{"compound": "Ba4AgGe", "space_group": "C2/c, #15", "system": "neutral Ba monovacancy (V_Ba) (site 1 of 2), vs. pure elements, 24 atoms/cell", "method": "DFT (r2SCAN)", "remark": "doubtful: it includes the strain energy of another functional's geometry", "E_form [eV]": 0.31}